Within GGA-PBEsol, CuInZrSe3 [P21/m] (remark: without LO-TO splitting) is found to have a highest-frequency Γ mode without LO–TO splitting of 241 cm-1. Within PET-OMat-S (machine-learned potential), PbCd4S3Se2 [C2/m] (remark: without LO-TO splitting) is found to have a highest-frequency Γ mode without LO–TO splitting of 219 cm-1. Within EAM (force field), Au3Ag2 [C2/m] (at 4 GPa) (remark: without LO-TO splitting) is found to have a highest-frequency Γ mode without LO–TO splitting of 164 cm-1. Within GGA-PBEsol, KAu2PSe4 [I222] (P = 3 GPa) (remark: without LO-TO splitting) is found to have a highest-frequency Γ mode without LO–TO splitting of 415 cm-1. Within SevenNet-0 (machine-learned potential), Zr2NiGe [P21/m] (remark: doubtful: it relaxed to a cell whose proportions differ from the given one's by over 8%; without LO-TO splitting) is found to have a highest-frequency Γ mode without LO–TO splitting of 208 cm-1. Within GGA-PBEsol, TaMoSi [P-62m] (remark: without LO-TO splitting) is found to have a highest-frequency Γ mode without LO–TO splitting of 468 cm-1. Within PET-MAD-S 1.6 (machine-learned potential), SiSnGe2O8 [Imm2] (remark: without LO-TO splitting) is found to have a highest-frequency Γ mode without LO–TO splitting of 880 cm-1. NbRh3 [Pm-3m] (-1.5% (110) biaxial strain) was studied in HSE06 (remark: without LO-TO splitting), where its highest-frequency Γ mode without LO–TO splitting equals 257 cm-1.